First-principles data

Compound; Symmetry; System; Functional; Remark; Result; lab value
PbSnZn2Te4; R3m; -; mBEEF; -; DOS within ~0.2 eV of E_F 0.162 states/eV per atom; -
MnSn2 (manganese distannide); I4/mcm; (110)-plane biaxial strain: -1.2%; PBEsol+DMFT; -; "largest long-lived d-shell local moment in the paramagnetic state 2.927 Bohr magnetons; maximum instantaneous local moment of a d shell 3.236 Bohr magnetons"; -
ordered Sn0.5Si2.5N4; Pm; -; r2SCAN meta-GGA; -; formation energy -0.98 eV/atom; -
Mg2Pd; Fm-3m; -; DFT (PBEsol); -; "DOS within ~0.2 eV of E_F 0.323 states/eV per atom; average Fermi velocity 10.10 10⁵ m/s; G_H 20.36 GPa; isotropic Young's modulus in the Voigt–Reuss–Hill (VRH) scheme 55.05 GPa; elastic stiffness c11 98.61 GPa; elastic stiffness c12 43.46 GPa"; -
MgZrCu; P4/nmm; -; PET-OMat-S (machine-learned potential); -; volume per atom 18.9 Å^3/atom; -
Hf2NiAl3; R-3m; -; MACE-MPA-0 (machine-learned potential); -; "G_H 81.79 GPa; isotropic Young's modulus in the Voigt–Reuss–Hill (VRH) scheme 202.7 GPa; elastic stiffness c11 244.8 GPa; elastic stiffness c12 74.88 GPa; elastic stiffness c13 76.40 GPa; elastic stiffness c33 220.2 GPa"; -
La2FeGaC; P4/mmm; -; PBEsol+SOC; -; "DOS within ~0.2 eV of E_F 0.698 states/eV per atom; maximum local spin moment 0.938 Bohr magnetons; maximum on-site orbital magnetic moment (absolute value) 0.086 Bohr magnetons"; -
Zr2O; P-3m1; -; PET-OMAD-S (machine-learned potential); -; bulk modulus B 160 GPa; -
SrBi2O6; P-31m; 2.5 GPa; HSE06 hybrid DFT; -; calculated band gap 2.95 eV; SrBi2O6 (P-31m) at ambient pressure: optical gap 2.0 eV (diffuse reflectance)
WCo4Al5; P4/mmm; -; DFT (PBEsol); -; "elastic stiffness c13 180.4 GPa; elastic stiffness c33 190.5 GPa; elastic stiffness c44 141.2 GPa; maximum local spin moment 0.149 Bohr magnetons; VRH Poisson's ratio 0.329; polycrystalline longitudinal sound velocity 6.151 km s⁻¹"; -
ordered Ca0.8Sr0.2Te; R-3m; -; PET-MAD-S 1.6 (machine-learned potential); -; formation energy -1.96 eV/atom; -
HfCoNi4; F-43m; in the HfPtNi4 lattice; DFT (PBEsol); doubtful; DOS within ~0.2 eV of E_F 1.341 states/eV per atom; -
K2CdSiTe4; I-42m; -; HSE06 hybrid DFT; -; formation energy -0.72 eV/atom; -
CdRhTe; F-43m; -; SOGGA; -; volume per atom 20.7 Å^3/atom; -
LiBSe2; I-42d; -1.5% uniaxial strain parallel to [001]; DD-r²SCANH; -; calculated band gap 3.23 eV; -
In2GeF4; I4/mmm; -; r²SCAN+rVV10; -; m_e* 0.24 m₀; -